{"formula": "amorphous InGaZnO_x (In/Ga/Zn molar ratio 4/2/3)", "case": "O atom (bonded to 3 In and 1 Zn at 1.95 to 2.28 Å), defect-free, melt-quenched sample 3", "xc": "r²SCAN with semicore states", "remark": "such values missed their lab check; a learned potential made the glass", "¹⁷O quadrupole coupling constant (C_Q) [MHz]": -2.15}
{"formula": "adsorbed MoF4 on β-phase Mo2N(001) with a mixed Mo–N termination", "xc": "optB88-vdW//rev-vdW-DF2", "remark": "the same calculation in rev-vdW-DF2 missed its lab check", "Ead (negative = bound) [eV]": -5.39, "formation energy (reference species: Mo(s), HF(g), H2(g)) [eV]": -5.41}
{"formula": "thermal ALD of Ir on Ir(111) from Ir(acac)(CO)2, then HCOOH", "case": "doses: 10 Pa for 2 s then 100 Pa for 10 s, with 5 s purges, acac: acetylacetonate", "xc": "a mean-field microkinetic model on r²SCAN+rVV10//rev-vdW-DF2 (worse than guessing on published processes)", "remark": "this model missed its lab check; the model has no sink for the precursor's carbon, so any that stays limits growth; self-limited growth, with solid C favoured", "net areal density of Ir atoms added per cycle at 300 °C [atoms/nm²]": 2.0}
{"formula": "polar Pca2₁ Hf0.5Zr0.5O2 with cation-site fractions of 3.12% La and 3.12% Ta", "case": "fully relaxed at zero stress, one Hf15Zr15LaTaO64 special quasirandom structure, uniform switching path that exchanges the polar and spacer layers", "xc": "r²SCAN+rVV10", "remark": "not checked against measurements", "energy difference between the reversed and initial states at fixed dopant positions [meV per formula unit]": -0.4, "Psp (half the switching charge along c) [μC/cm²]": 52.7}
{"formula": "clean Rh(111)", "case": "C atom (bonded to 2 H and C, and to Rh of the surface; one of 2 alike) of intact adsorbed C2H4, adsorbed at a surface density of 1.01 × 10¹⁴ per cm²", "xc": "r²SCAN+rVV10", "C–H bond length [Å]": 1.09, "length of the C–C bond [Å]": 1.41, "distance from adsorbate C to the bonded surface Rh atom [Å]": 2.14, "height above the topmost non-hydrogen atom of the adsorbate-free surface [Å]": 2.3}
{"formula": "Ar + Sc system (two neutral atoms in free space)", "case": "lowest state found, impact parameter b = 0, vs. Ecm", "xc": "scalar-relativistic PBE0", "remark": "not checked against measurements", "r_min at 1 eV [Å]": 2.263, "r_min at 3 eV [Å]": 1.937, "r_min at 10 eV [Å]": 1.611, "r_min at 30 eV [Å]": 1.303, "r_min at 100 eV [Å]": 0.964, "r_min at 300 eV [Å]": 0.720}
{"formula": "rutile SnO2", "sg": "P42/mnm", "case": "Er on Sn's site, charge -1, no free-carrier scattering, averaged over directions", "xc": "r²SCAN + T-matrix and Boltzmann transport", "remark": "this method missed its lab check on dopants that give free carriers; the defect's scattering is probably a little low", "defect concentration nd that lowers κL by 10% at 300 K [cm^-3]": 2.7e+19, "defect concentration nd that lowers κL by 50% at 300 K [cm^-3]": 4.6e+20}
{"formula": "amorphous InGaZnO_x (In/Ga/Zn molar ratio 2/2/1)", "case": "O atom (bonded to 2 In and 1 Ga; 3.89 Å from the defect) at interstitial H (charge +1; as a hydroxyl; nearest metals Ga at 2.3 Å, Ga at 2.4 Å, Ga at 2.6 Å, Zn at 2.7 Å and In at 2.7 Å)", "xc": "r2SCAN meta-GGA", "remark": "not checked against measurements; a learned potential made the glass; without the cell's charged background, about 0.2 eV higher per unit of positive charge; with the core hole its sign may differ", "O 1s binding energy shift without final-state effects, relative to the O average in the defect-free film [eV]": -0.06, "initial-state oxygen 1s core-electron binding energy minus that of the same atom without the defect [eV]": 0.17}
{"formula": "a-SiO2 (4.1 OH/nm²)", "case": "reaction O-[C3H9Si]* + Hf(OtBu)4 → O-Hf(OtBu)3* + [C3H9Si]OtBu (Hf(OtBu)4 = tetrakis(tert-butoxo)hafnium) at a full inhibitor layer of (dimethylamino)trimethylsilane (bound by SiMe3(NMe2) + H* → SiC3H9* + C2H7N; 2.8 per nm²), less one molecule per cell,, 1.45 nm² surface unit cell", "xc": "r²SCAN+rVV10", "remark": "not checked against measurements; one patch of a glass that a learned potential made; the slab has a lower form", "ETS relative to the separated reactants [eV]": 2.00, "Ea from the adsorbed state [eV]": 2.95, "reaction energy before product desorption, relative to the separated reactants [eV]": 1.41, "ΔE, separated reactants → separated products [eV]": -0.04}
{"formula": "N on O's site in amorphous In-Zn oxide (In:Zn = 1:5)", "case": "at an O site originally bonded to Zn at 1.93 Å, Zn at 1.99 Å, Zn at 2.04 Å, Zn at 2.07 Å, Fermi level at the conduction band minimum, against ½N2 and ½O2", "xc": "HISS", "remark": "a learned potential made the glass; not checked against measurements, and a related check on crystals missed; one site in one model", "E_form, charge state +1 [eV]": 5.43, "E_form, charge state -1 [eV]": 4.34}
{"formula": "amorphous Ga-Zn-O with Ga:Zn = 1:1", "case": "Ga atom (neighbours O at 1.83, 1.84, 1.85 and 1.87 Å; nearest metal Ga at 3.06 Å; 4.98 Å from the defect) at an O vacancy holding one H (charge 0; as H on metal; the missing O was bonded to 2 Ga and 1 Zn; nearest metals Zn at 1.8 Å, Ga at 1.9 Å, Ga at 2.1 Å, Zn at 3.4 Å and Ga at 3.5 Å)", "xc": "r2SCAN meta-GGA", "remark": "not checked against measurements; a learned potential made the glass; this method's Ga and In couplings were 30 to 70% too small in two measured radicals; the isotropic part lacks core polarization; this form is never the stable one in HSE06", "A_iso(⁶⁹Ga) [MHz]": 70.1, "⁶⁹Ga principal HFCC (smallest in magnitude) [MHz]": 67.6, "⁶⁹Ga hyperfine principal value (intermediate in magnitude) [MHz]": 68.0, "principal ⁶⁹Ga hyperfine coupling constant of largest magnitude [MHz]": 74.8}
{"formula": "gas-phase reaction [Y(vinyl)3]2 → 2 Y(vinyl)3", "xc": "a collision-limit estimate on r²SCAN-D4//PBE0-D3(BJ)", "remark": "not checked against measurements", "log10 k∞ (s⁻¹), upper bound, 200 °C": -1.7, "log10 k∞ (s⁻¹), upper bound, 300 °C": 2.0, "log10 k∞ (s⁻¹), upper bound, 400 °C": 4.7}
{"formula": "TiO2 (anatase, 8 f.u.) with 2 of the Ti sites occupied by Mg and 2 of the O sites vacant", "case": "most stable of the configurations tested, unstressed, P21 space group, axes in the ideal anatase setting with a ≤ b", "xc": "DFT (PBEsol)", "remark": "not checked against measurements; the anatase cell is probably only metastable; the anatase cell is partly reconstructed; includes local shifts around the defects", "average a-axis polar displacement of titanium atoms [Å]": 0.000, "mean polar displacement Δ_Ti along b [Å]": 0.000, "site-averaged Ti polar displacement δc [Å]": 0.008, "P_ion (formal charges) [μC/cm²]": 11.6}
{"formula": "wurtzite GaN containing 4.17 at.% boron relative to total cations", "case": "cell and ions relaxed to zero stress, single Ga46B2N48 SQS cell", "xc": "r²SCAN+rVV10", "remark": "not checked against measurements", "static dielectric constant in the c-plane, strain-clamped": 9.67, "static dielectric constant along c at fixed strain": 10.64}
{"formula": "bilayer of H-WSTe (S-W-Te from the bottom) on MoSe2 sliding from AbA BaB to AbA CbC stacking", "case": "stacking sequence read from the bottom up, capital letters denote anions, lattice-matched by strain", "xc": "DFT-LDA", "remark": "not checked against measurements", "lattice constant [Å]": 3.272, "change in the electrostatic potential step (top vacuum minus bottom vacuum) [mV]": -43.0, "half the magnitude of the change in 2D out-of-plane polarization on switching [pC/m]": 0.190, "E_barrier for sliding from AbA BaB [meV per unit cell]": 26.01, "sliding barrier per unit area Eb/A from AbA BaB stacking [meV Å⁻²]": 2.806, "energy barrier Eb for sliding away from the AbA CbC registry [meV per unit cell]": 8.27}
{"formula": "non-crystalline Si3N4 with 4.3 surface NH2 and 4.3 surface NH per square nanometer", "case": "reaction N-H* + AlCl3 → N-AlCl2* + HCl, 1.16 nm² surface unit cell", "xc": "r²SCAN+rVV10", "remark": "its edge-sharing tetrahedra may be unusually reactive; one patch of a glass that a learned potential made; the slab has a lower form", "r(Al–N) for the bond formed, product structure [Å]": 1.81}
{"formula": "aqueous [VOF(OH)(H2O)3]⁺ ion", "case": "singlet state, octahedral geometry", "xc": "B3LYP-D4/C-PCM with 12 explicit outer waters", "mean distance from vanadium to the coordinated fluorine atoms [Å]": 1.822, "mean V=O distance [Å]": 1.572, "mean V–O(hydroxo) distance [Å]": 1.751, "average vanadium–water bond length [Å]": 2.155, "number of H-bonds donated by the solute to the outer waters": 7, "total number of HBs accepted from the outer solvating waters": 3}
{"formula": "H_i near the a-SiO2/a-InGaZnO4 interface", "case": "z = 1.0 Å into a-InGaZnO4 (z = 0 at interface 1), nearest bonded atoms 1 O at q = +1 and 2 Ga at q = -1", "xc": "HISS", "remark": "one site in one model; the same calculation in HSE06 missed its lab check", "effective correlation energy U for defect charge q = 0 [eV]": -4.30}
{"formula": "m-ZrO2", "case": "Zr_i center, charge -1, spin 1/2, about C1 symmetry, nucleus: Zr with 6 O at 2.13 to 2.48 Å and 2 Zr at 2.63 to 2.67 Å, part of the defect, 2.67 Å from the atom with the most spin", "xc": "DD-PBE0 on HSE06 geometries", "remark": "not checked against measurements", "⁹¹Zr nuclear quadrupole coupling constant (NQCC) [MHz]": -56.4}
{"formula": "sinoite (Si2N2O)", "case": "H_i center, net spin moment: 0 μB for charge +1, 1 μB for charge 0", "xc": "r²SCAN + one-dimensional multiphonon theory with HSE06 coupling", "remark": "a lower electronic state was found; one charge is never the lowest (negative U); one vibration describes it poorly; such values missed their lab check badly, and real capture can be far faster", "direct MPE hole capture cross section at 300 K (initial charge 0) [cm²]": 3.6e-16}
{"formula": "Y-substituted polar orthorhombic ZrO2 with Y on 6.25% of cation sites and 1.56% of the O sites vacant to compensate it", "case": "(001) film, in-plane biaxial strain +3%, a single quasi-random Zr30Y2O63 configuration", "xc": "r²SCAN+rVV10", "Bader charge of Y (average) [e]": 2.25, "Bader charge of Zr (average) [e]": 2.69, "Bader charge of O (average) [e]": -1.35}
{"formula": "IGZO (InGaZnO4)", "sg": "P2/m, no. 10", "case": "substitutional Tc impurity at the Ga site, Ga and Zn ordered in rows, charge +2, spin 1, about Cs symmetry, nucleus: Tc with 5 O at 1.78 to 2.10 Å, part of the defect and with the most spin", "xc": "r²SCAN on HSE06 geometries", "integrated spin magnetization in the atom's Voronoi volume [electrons]": 1.442}
{"formula": "amorphous InGaZnO_x (In/Ga/Zn molar ratio 2/1/1)", "case": "O atom (bonded to 1 In, 1 Ga and 2 Zn; 3.45 Å from the defect) at an O vacancy holding one H (charge +1; as H on metal; the missing O was bonded to 3 In and 1 Zn; nearest metals In at 1.9 Å, In at 2.5 Å, Zn at 2.6 Å, In at 2.7 Å and In at 3.3 Å)", "xc": "HSE06 on r²SCAN geometries", "remark": "such values missed their lab check; a learned potential made the glass; includes a lasting rearrangement of the glass", "¹⁷O quadrupole coupling constant (C_Q) [MHz]": 3.84}
{"formula": "Ta2N", "sg": "P-31m", "case": "Cl bound to the N vacancy, the lowest of the inequivalent N sites, Cl next to 6 Ta, including the vacancy's formation, Cl taken from HCl with release of H2, removed N referred to the pure element", "xc": "r²SCAN+rVV10 on rescaled r²SCAN geometries", "remark": "not checked against measurements", "heat of solution without zero-point correction [eV]": 7.13, "solution energy including r2SCAN zero-point energy [eV]": 7.15}